formula  symmetry  case  method  remark  result
Ge2TeSe  Pm  Ge and Te on each other's sites, charge: 0  r2SCAN+rVV10  ends as another defect, in which an exchanged atom lies far from the site that it was given  energy to exchange two nearby atoms 0.94 eV
YScC  P3m1  -  r2SCAN+rVV10  -  exfoliation energy 115.9 meV/Å²; exfoliation energy 399 meV/atom; exfoliation energy from a better stacking 126.3 meV/Å²; layer states at Fermi level 0.66 per eV per atom; layer step in vacuum level 0.41 eV
monoclinic BaW$_{2}$TeO$_{9}$(001)  P2$_{1}$, No. 4  outermost layer O, subsurface Te, from the bulk band edges  DFT-r2SCAN  -  ionization potential 8.1 eV
rhombohedral P$_{2}$TeS$_{6}$  R3, No. 146  chlorine substituting for sulfur (ClS), 9b lattice site, (x, y, z) = (-0.01, 0.31, 0.97), growth limit where this defect forms most easily  r2SCAN+rVV10 with HSE06 band edges  -  formation energy with Fermi level in mid gap 0.90 eV